Crystal, Symmetry, Case, Functional, Specific surface energy [J m⁻²]
Pd4Cu3Al2(10-10), "P-3m1, No. 164", film thickness 10.9 Å, r2SCAN, 1.83